Simulation summary

We ran r²SCAN+D4 on Br1 I1 Si6 (P2/m, #10) and found that its density is 3.20 g/cm³ and its decomposition energy ΔE_d (compound minus competing phases) is 45 meV atom⁻¹.